Task: estimate the r²SCAN ΔSCF on r²SCAN+rVV10 geometries result for an N atom (in C2H6N; bonded to 2 C, and to C of the surface) of reacted Sn(NMe2)4 (split into C4H12N2Sn (with no bond to the surface), C2H6N (on Si) and C3H9N (with CH3 from the slab, with no bond to the surface)) on trimethylsilylated α-cristobalite SiO₂(101) (2.4 OSiMe3/nm², 2.4 OH/nm²) (coverage = 0.61/nm2) (remark: not checked against measurements; one of several forms of this termination; other products may be lower).
Answer: N 1s core-level shift (CLS) referenced to N with 2 C and one Sn as bonded neighbors in the isolated Sn(NMe2)4 molecule 1.08 eV, N 1s core-level shift in the initial-state approximation, referenced to N bonded to 2 C and Sn in gaseous tetrakis(dimethylamino)tin 1.19 eV and final-state (screening) part of the N 1s shift (relative to N bonded to 2 C and Sn in gaseous Sn(NMe2)4) -0.11 eV

Task: estimate the hybrid DFT (HSE06) result for H interstitial in amorphous InGaZnO₄ (site-averaged, E_F at the CBM, relative to ½H₂) (remark: a learned potential made the glass; not checked against measurements).
Answer: defect formation energy, q = +1 -0.69 eV and formation energy E_f of the -1 charge state (-1 state restricted to the hydride) 1.10 eV

Task: estimate the PBEsol + defect scattering theory result for N substituting for Si in an off-center position in calcium disilicide (space group R3̄m, No. 166) (Si (6c), 1NN: Si, 2.43 Å) (remark: not checked against measurements; a host atom left its site as it relaxed).
Answer: orientationally averaged specific residual resistivity (dilute limit) 25.3 μΩ cm per at.%

Task: estimate the ωB97M-V/C-PCM//B3LYP-D4 result for the aqueous cleavage of the Si-Si bond of SiH(OSiH3)2-SiH3 (a cluster model of silicon's native oxide) by HF (3 additional explicit water molecules, 1 M etchant, associative pathway, not the lowest path found) (remark: this method missed its lab check).
Answer: Δ‡G at 25 °C (greatest increase from the reactants or any preceding local minimum) 103.7 kJ mol⁻¹

Q: What does transition-state theory on rev-vdW-DF2//r²SCAN+rVV10 give for the reaction Ru(EtCp)2 → Ru(EtCp)* + EtCp* (Ru(EtCp)2 = bis(ethylcyclopentadienyl)ruthenium) at a full inhibitor layer of butanal (bound by butanal → C4H7O* + ½ H2; 6.1 per nm²) on bare Co(0001) (1.47 nm² cell, gas at 10 Pa) (remark: not checked against measurements; a structure isn't fully relaxed; a surface atom is drawn up, over an unknown barrier; from a constrained structure, not a true saddle; the top may be a constrained point on the way into the layer; with estimated vibrations)?
A: The common logarithm of the forward reaction rate coefficient (per second, from the adsorbed state) at 250 °C is -32.8.

Q: What does DFT (PBEsol) give for randomly located hydrogen interstitial defects (H_i) in molybdenum disilicide (space group I4/mmm, No. 139) (defect-to-lattice-site ratio 12.2:100)?
A: The r.m.s. atomic displacement √⟨u²⟩ relative to the lattice sites is 0.09 Å, the largest principal strain against the perfect crystal at equal volume (in any cell, uncertain by up to 2 points) is 0.2 %, the mean number of silicon neighbours around an interstitial is 2.1 and the mean number of molybdenum neighbours around an interstitial is 2.

Q: What does transition-state theory on rev-vdW-DF2//r²SCAN+rVV10 give for the reaction SiH4(g) → SiH3* + H* (dissociative adsorption; SiH3 goes to the N atom and H to the In atom) at two bonded surface atoms (bare In and bare N) on clean InN(101̄0) surface (lateral cell area of 1.61 nm²) (remark: r2SCAN+rVV10 missed its lab check on barriers)?
A: The common logarithm of the barrier-crossing frequency per free site, in s⁻¹, from the gas at 1 Torr and 400 °C is 3.6, the common logarithm of the barrier-crossing frequency per free site, in s⁻¹, from the gas at 1 Torr and 550 °C is 3.5, the common logarithm of the barrier-crossing frequency per free site, in s⁻¹, from the gas at 1 Torr and 700 °C is 3.5, the log₁₀ of the first-order rate constant for reaction from the adsorbed state, in s⁻¹, at 400 °C is 10.5, the log₁₀ of the first-order rate constant for reaction from the adsorbed state, in s⁻¹, at 550 °C is 10.8 and the log₁₀ of the first-order rate constant for reaction from the adsorbed state, in s⁻¹, at 700 °C is 11.0.

Q: What does r²SCAN+rVV10 give for the band of the antisymmetric C-H stretch of CH3 bonded to N (4 modes per cell) at the reacting site after the step SiMe3(NMe2) → SiMe3* + NMe2* on bare AlN(10-10) (0.9 nm² cell) (remark: the product may have lower forms)?
A: The intensity-weighted centroid of the harmonic frequencies is 2964 1/cm, the anharmonic vibrational frequency in the Morse approximation is 2823 1/cm and the ν̃_harm with H replaced by ²H is 2193 1/cm.

Q: What does hybrid DFT (HSE06) give for Fe at the In position (Fe_In) in bixbyite indium oxide (space group Ia3̄, No. 206) (global-minimum configuration found for each charge state) (remark: the supercell may bias an open shell's anisotropy; not checked against measurements)?
A: The lower bound over defect orientations of the formation energy change per unit tensile biaxial strain in the (001) plane, defect charge 0 is 72 meV/%, the biaxial strain coefficient of the defect formation energy ((001) plane, tensile positive), highest value over all orientations, charge state 0 is 76 meV/%, the lowest slope of formation energy vs. tensile strain among defect orientations, uniaxial stress along [110], charge 0 is 17 meV/% and the highest slope of formation energy vs. tensile strain among defect orientations, uniaxial stress along [110], charge 0 is 31 meV/%.

Q: What does hybrid DFT (HSE06) give for polar orthorhombic ZrO₂ with Ce substituting for 25% of the cations (cell and ions relaxed to zero stress, single Zr₂₄Ce₈O₆₄ SQS cell, single-domain state, 1 along the long axis, 3 along P measured from the fluorite phase) (remark: not checked against measurements; the polar phase is strongly distorted)?
A: The stiffness matrix element C44 is 72 GPa, the stiffness matrix element C55 is 57 GPa and the stiffness matrix element C66 is 87 GPa.

Q: What does DFT (r2SCAN) give for an oxygen–hafnium divacancy (V_O–V_Hf) in m-hafnium oxide (global-minimum configuration found for each charge state) (remark: the supercell may bias an open shell's anisotropy; not checked against measurements)?
A: The linear strain dependence of the formation energy under in-plane biaxial tension on (001), defect charge -3, Fermi level pinned at the valence band edge is -133 meV/% and the formation energy change per unit tensile strain under [100] uniaxial stress, q = -3, E_F at the valence band maximum is -161 meV/%.

Task: estimate the optB88-vdW//rev-vdW-DF2 result for the reaction Ti(cyclo[CCHCHCHCH])Cl3* → TiCl3* + cyclo[CCHCHCHCH]* on Al-terminated Al3Ti(110) (remark: the same calculation in rev-vdW-DF2 missed its lab check).
Answer: activation energy from the adsorbed reactant 0.66 eV

Q: What does HSE06 on r²SCAN geometries give for an O atom (bonded to 1 Ga and 3 Zn at 1.86 to 2.10 Å) in amorphous Ga-Zn mixed oxide with a molar Ga-to-Zn ratio of 1:5 (defect-free, melt-quenched sample 2) (remark: such values missed their lab check; a learned potential made the glass)?
A: The ¹⁷O NMR quadrupolar coupling parameter C_Q is -4.06 MHz.

Task: estimate the rev-vdW-DF2 result for Cu substituting for one Sc atom at a depth of 2.6 Å in Al/Sc-terminated Al₃Sc(111) (remark: this method missed its lab check on pure metals).
Answer: E_f(Cu_Sc) with respect to solid Cu and Sc 2.12 eV and ΔE_seg (this site minus the equivalent site at 4.9 Å depth) -0.44 eV

Q: What does RPBE on rescaled rev-vdW-DF2 geometries give for one Cl dopant at a first-layer Ta lattice site of the Ta(110) slab (chlorine relaxes away from the ideal site) (remark: the same calculation in rev-vdW-DF2 missed its lab check on pure metals)?
A: The substitution energy ΔE_sub (Cl source: HCl gas minus 0.5 H₂, Ta sink: solid Ta) is -0.82 eV and the ΔE_seg (this site minus the equivalent site at 4.6 Å depth) is -3.69 eV.

Q: What does ωB97M-V with measured sublimation enthalpies give for the reaction RuCp2(g) + 5 N2H4(g) → Ru(s) + 10 HCN(g) + 10 H2(g) (remark: this method missed its lab check)?
A: The Δ_rH(298 K) is 7.47 eV.

Task: estimate the rev-vdW-DF2 result for the PF₃ adsorbate on the Co/Si-terminated CoSi₂(110) facet.
Answer: ZPE change on adsorption 0.05 eV, q_ads (Bader) -0.07 e, work function change upon adsorption at one adsorbate per 1.21 nm² 0.18 eV and highest-frequency harmonic mode of the adsorbate 816 1/cm

Q: What does r²SCAN + T-matrix and Boltzmann transport give for vanadium at the C position in 4H-silicon carbide (4H polytype, quasi-cubic C site, neutral charge state with 3 unpaired electrons, V relaxed off-site into an interstitial–vacancy-like pair, defect concentration 1 × 10²⁰ cm⁻³) (remark: this method missed its lab check; leaves out scattering by the defect's spin or reorientation)?
A: The ⟨τ_ph-def⁻¹⟩ at 2 THz (IFC perturbation only) is 0.32 ns⁻¹, the ⟨τ_ph-def⁻¹⟩ at 3 THz (IFC perturbation only) is 1.8 ns⁻¹, the ⟨τ_ph-def⁻¹⟩ at 4 THz (IFC perturbation only) is 7.0 ns⁻¹, the ⟨τ_ph-def⁻¹⟩ at 6 THz (IFC perturbation only) is 85 ns⁻¹, the ⟨τ_ph-def⁻¹⟩ at 8 THz (IFC perturbation only) is 200 ns⁻¹ and the ⟨τ_ph-def⁻¹⟩ at 12 THz (IFC perturbation only) is 180 ns⁻¹.

Q: What does optB86b-vdW on r²SCAN geometries give for Ru at the Ti position (Ru_Ti) in titanium diboride (space group P6/mmm, No. 191) (chemical potentials bounded by the elemental phases or spontaneous vacancy formation, competing compounds not considered) (remark: not checked against measurements; may not be converged with the cell's size)?
A: The defect formation energy of dissolved Ru, Ti-rich chemical potentials, bulk Ru reference is 3.94 eV and the defect formation energy of dissolved Ru, B-rich chemical potentials, bulk Ru reference is 0.65 eV.

Task: estimate the r²SCAN+rVV10 result for polar o-HfO₂ with 6.25% of the cations replaced by Sr and 3.12% of the O sites left vacant as compensation ((001) film, +2% biaxial strain, one Hf₃₀Sr₂O₆₂ SQS).
Answer: average effective coordination number of Sr 6.2, average bond distance of Sr to its bonded neighbors 2.466 Å, average effective coordination number of Hf 6.4, average bond distance of Hf to its bonded neighbors 2.134 Å, average effective coordination number of O 3.2 and average bond distance of O to its bonded neighbors 2.138 Å

Q: What does transition-state theory on optB88-vdW//r²SCAN+rVV10 give for the reaction [C6H3N3]H* + RuO4 → [C6H3N3]ORuO2(OH)* at a full inhibitor layer of benzotriazole (bound by benzotriazole + NH2* → C6H4N3* + NH3; 3.4 per nm²), less one molecule per cell, on amorphous Si₃N₄ film surface with NH₂ and NH site densities of 4.3 and 4.3 nm⁻², respectively (lateral cell area 1.16 nm², under 10 Pa of gas) (remark: not checked against measurements; its edge-sharing tetrahedra may be unusually reactive; one patch of a glass that a learned potential made; the slab has a lower form; with estimated vibrations)?
A: The Arrhenius parameter E_a for the rate constant from the adsorbed state at 250 °C is 1.07 eV, the common logarithm of the forward reaction rate coefficient (per second, from the adsorbed state) at 250 °C is 1.6, the lg(k_rev/s⁻¹), T = 250 °C is -2.8 and the decadic logarithm of the reaction probability per incident molecule at 250 °C is -7.1.

Task: estimate the r²SCAN + T-matrix and Boltzmann transport result for Be at the In position (Be_In) in ZB indium phosphide (q = -1, without phonon-carrier scattering) (remark: this method missed its lab check on dopants that give free carriers; the defect's scattering is probably a little low).
Answer: κ_L at room temperature with 1 × 10¹⁷ defects/cm³ 64.1 W/(m K), κ_lat(300 K) at a defect concentration of 1×10¹⁸ cm⁻³ 63.0 W/(m K), κ_L at room temperature with 1 × 10¹⁹ defects/cm³ 54.8 W/(m K), κ_ph (T = 300 K, N_def = 1 × 10²⁰ cm⁻³) 30.1 W/(m K) and lattice part of the thermal conductivity at room temperature with 1 × 10²¹ defects per cm³ 11.8 W/(m K)

Task: estimate the DFT (r2SCAN) result for La on Si's site in Si2ON2 (space group Cmc21) (remark: this charge state isn't settled).
Answer: lanthanum Bader net charge at a total defect charge of +3 2.07 e and lanthanum Bader net charge at a total defect charge of +1 2.08 e

Q: What does DFT (r2SCAN) give for an O atom (bonded to 1 In and 2 Zn; 3.94 Å from the defect) at an O vacancy (charge 0; the missing O was bonded to 2 In and 2 Zn; nearest metals In at 1.7 Å, In at 2.2 Å, Zn at 2.2 Å, Zn at 2.6 Å and In at 3.4 Å) in amorphous In-Ga-Zn-O (In:Ga:Zn = 4:2:3) (remark: such values missed their lab check; a learned potential made the glass)?
A: The ¹⁷O NMR quadrupolar coupling parameter C_Q is 4.97 MHz and the quadrupolar asymmetry parameter η_Q is 0.32.